Within HSE06+D3(BJ)//r²SCAN+rVV10, the clean m-ZrO2(-111) surface with an adsorbed Rh_2 cluster (lowest total energy among the structures sampled, no cluster-surface reaction) (remark: the same calculation in r2SCAN+rVV10 missed its lab check) is found to have an average energy per atom needed to remove all atoms of the cluster from the surface to vacuum as free atoms of 3.00 eV.
Within GGA-PBEsol, a supported Nb_3 cluster on bare θ-TaN(0001), Ta-terminated (lowest total energy among the structures sampled, no cluster-surface reaction) (remark: the same calculation in r2SCAN+rVV10 missed its lab check; the program warned about an electronic state) is found to have an average energy per atom needed to remove all atoms of the cluster from the surface to vacuum as free atoms of 7.21 eV.
a supported Pd_2 cluster on NH2- and NH-covered β-Si3N4(10-10) (4.5 and 4.5 per nm², respectively) (lowest total energy among the structures sampled, no cluster-surface reaction) was studied in r²SCAN+rVV10 (remark: this method missed its lab check), where its average energy per atom needed to remove all atoms of the cluster from the surface to vacuum as free atoms equals 2.13 eV.
Within r²SCAN+rVV10, a bismuth cluster of 5 atoms on Ru(0001) precovered with a complete H layer in fcc threefold hollows (lowest total energy among the structures sampled, no cluster-surface reaction) (remark: this method missed its lab check; a larger cell may hold a lower, longer shape) is found to have an average energy per atom needed to remove all atoms of the cluster from the surface to vacuum as free atoms of 2.64 eV and a fragmentation energy into adsorbed clusters of 3 and 2 atoms of -1.27 eV.